an isolated Co atom adsorbed on Ru(0001) covered by two pseudomorphic Al overlayers was studied in r2SCAN+rVV10 (remark: the added element's arrangement is assumed), where its distance to the closest Al atom at the transition state for the easiest surface hop equals 2.33 Å, its adatom z coordinate at the saddle point of the easiest hop, with the clean surface's topmost atom at z = 0 equals 1.70 Å and its abs(m_s) of the adatom from Hirshfeld partitioning, saddle point of the lowest-barrier hop equals 1.85 μ_B.